Computed values

Mo₄C₂H [Fd-3m, #227] / r2SCAN / density 8.82 g/cm³ / energy above competing phases 79 meV/atom / cohesive energy 5.79 eV/atom / states at Fermi level 0.44 per eV per atom